With r²SCAN+U, we obtain for MnPtAsO6 in C2/c a rms displacement at 298 K (As, a) of 0.052 Å, a rms displacement at 298 K (As, b) of 0.051 Å, a rms displacement at 298 K (As, c) of 0.063 Å, a rms displacement at 298 K (O, a) of 0.068 Å, a rms displacement at 298 K (O, b) of 0.069 Å and a rms displacement at 298 K (O, c) of 0.077 Å.
Calculations on double perovskite CoCa2TeO6 with r²SCAN+U yield a rms displacement at 298 K (Ca, a) of 0.081 Å, a rms displacement at 298 K (Ca, b) of 0.078 Å, a rms displacement at 298 K (Ca, c) of 0.084 Å, a rms displacement at 298 K (Co, a) of 0.070 Å, a rms displacement at 298 K (Co, b) of 0.072 Å and a rms displacement at 298 K (Co, c) of 0.068 Å.
With r²SCAN+rVV10, we obtain for BaLiP in P63/mmc, No. 194 a rms displacement at 298 K (Li, c) of 0.152 Å, a rms displacement at 298 K (Li, perpendicular to c) of 0.122 Å, a rms displacement at 298 K (Ba, c) of 0.105 Å, a rms displacement at 298 K (Ba, perpendicular to c) of 0.107 Å, a rms displacement at 298 K (P, c) of 0.116 Å and a rms displacement at 298 K (P, perpendicular to c) of 0.091 Å.
With r2SCAN meta-GGA, we obtain for W2Gd2O9 in P-1, No. 2 a rms displacement at 298 K (Gd, a) of 0.069 Å, a rms displacement at 298 K (Gd, b) of 0.077 Å, a rms displacement at 298 K (Gd, c) of 0.075 Å, a rms displacement at 298 K (W, a) of 0.060 Å, a rms displacement at 298 K (W, b) of 0.059 Å and a rms displacement at 298 K (W, c) of 0.062 Å.
With r2SCAN meta-GGA, we obtain for VCaOSe2 in C2/m, No. 12 a rms displacement at 298 K (O, a) of 0.074 Å, a rms displacement at 298 K (O, b) of 0.090 Å, a rms displacement at 298 K (O, c) of 0.092 Å, a rms displacement at 298 K (Se, a) of 0.091 Å, a rms displacement at 298 K (Se, b) of 0.086 Å and a rms displacement at 298 K (Se, c) of 0.090 Å.
With r2SCAN meta-GGA, we obtain for samarium metaborate (SmB3O6) in C2/c, No. 15 a rms displacement at 298 K (O, a) of 0.090 Å, a rms displacement at 298 K (O, b) of 0.084 Å and a rms displacement at 298 K (O, c) of 0.097 Å.
Calculations on Ti2NiO5 in C2/c, No. 15 with r²SCAN+U yield a rms displacement at 298 K (O, a) of 0.075 Å, a rms displacement at 298 K (O, b) of 0.070 Å and a rms displacement at 298 K (O, c) of 0.074 Å.
Calculations on TiMn2Sr3O9 in P-3m1, No. 164 with r²SCAN+U yield a rms displacement at 298 K (Sr, c) of 0.072 Å, a rms displacement at 298 K (Sr, perpendicular to c) of 0.072 Å, a rms displacement at 298 K (Mn, c) of 0.050 Å, a rms displacement at 298 K (Mn, perpendicular to c) of 0.049 Å, a rms displacement at 298 K (Ti, c) of 0.057 Å and a rms displacement at 298 K (Ti, perpendicular to c) of 0.057 Å.
With r2SCAN meta-GGA, we obtain for MgCa2Se3 in Immm, No. 71 a rms displacement at 298 K (Ca, a) of 0.095 Å, a rms displacement at 298 K (Ca, b) of 0.095 Å, a rms displacement at 298 K (Ca, c) of 0.097 Å, a rms displacement at 298 K (Mg, a) of 0.112 Å, a rms displacement at 298 K (Mg, b) of 0.179 Å and a rms displacement at 298 K (Mg, c) of 0.110 Å.
Calculations on RhSeF in C2/m with r²SCAN+rVV10 yield a rms displacement at 298 K (Rh, a) of 0.103 Å, a rms displacement at 298 K (Rh, b) of 0.070 Å, a rms displacement at 298 K (Rh, c) of 0.072 Å, a rms displacement at 298 K (Se, a) of 0.100 Å, a rms displacement at 298 K (Se, b) of 0.078 Å and a rms displacement at 298 K (Se, c) of 0.087 Å.
Calculations on AlMnY3S7 in P63, No. 173 with r2SCAN meta-GGA yield a rms displacement at 298 K (S, c) of 0.087 Å and a rms displacement at 298 K (S, perpendicular to c) of 0.089 Å.
Calculations on MoZn3N4 in Pmn21, No. 31 with r2SCAN meta-GGA yield a rms displacement at 298 K (Zn, a) of 0.078 Å, a rms displacement at 298 K (Zn, b) of 0.079 Å, a rms displacement at 298 K (Zn, c) of 0.080 Å, a rms displacement at 298 K (Mo, a) of 0.056 Å, a rms displacement at 298 K (Mo, b) of 0.057 Å and a rms displacement at 298 K (Mo, c) of 0.060 Å.